* KNO (P2₁/m): r²SCAN calculated density 2.30 g cm⁻³, E_hull (compound itself excluded from the hull) 15 meV atom⁻¹, cohesive energy per atom 3.68 eV/atom
* ThBC (Cmcm): GGA-PBE calculated density 9.68 g cm⁻³, E_hull (compound itself excluded from the hull) 39 meV atom⁻¹, cohesive energy per atom 7.23 eV/atom, N(EF) 0.66 per eV per atom [expt.: ThBC (P4122): density = 9.47 g/cm³ (from unit cell)]
* TlGaS₃ (Cmc2₁): r²SCAN+rVV10 calculated density 5.29 g cm⁻³, E_hull (compound itself excluded from the hull) 146 meV atom⁻¹, cohesive energy per atom 3.39 eV/atom
* BiIBr₂ (C2/m): r²SCAN+D4 calculated density 5.32 g cm⁻³, E_hull (compound itself excluded from the hull) 43 meV atom⁻¹
* ZrCu₂Be₃ (P6/mmm): r²SCAN calculated density 5.81 g cm⁻³, E_hull (compound itself excluded from the hull) -4 meV atom⁻¹, cohesive energy per atom 4.40 eV/atom, N(EF) 0.30 per eV per atom
* CuTh₂Te₆ (P2₁/m): r²SCAN+rVV10 calculated density 7.69 g cm⁻³, E_hull (compound itself excluded from the hull) 8 meV atom⁻¹, cohesive energy per atom 4.56 eV/atom, N(EF) 0.11 per eV per atom
* CaNiAl₂ (Cmcm): GGA-PBEsol calculated density 3.50 g cm⁻³, N(EF) 0.46 per eV per atom
* Y₂Ge₂Te (R3̄m): r²SCAN+rVV10 calculated density 6.07 g cm⁻³, E_hull (compound itself excluded from the hull) 98 meV atom⁻¹, cohesive energy per atom 4.91 eV/atom, N(EF) 0.37 per eV per atom
* SnGeOF2 (C2/m): r²SCAN+rVV10 calculated density 4.88 g cm⁻³, E_hull (compound itself excluded from the hull) 104 meV atom⁻¹, cohesive energy per atom 4.36 eV/atom
* ordered K₃.₅Li₁.₅Au (Amm2): r²SCAN calculated density 1.90 g cm⁻³, E_hull (compound itself excluded from the hull) 65 meV atom⁻¹, cohesive energy per atom 1.60 eV/atom, N(EF) 0.53 per eV per atom
* TlPbLaCl6 (Imm2): r²SCAN+rVV10 calculated density 4.87 g cm⁻³, cohesive energy per atom 3.94 eV/atom
* BaGeP2S6 (P21): r²SCAN calculated density 3.07 g cm⁻³, E_hull (compound itself excluded from the hull) 42 meV atom⁻¹, cohesive energy per atom 3.85 eV/atom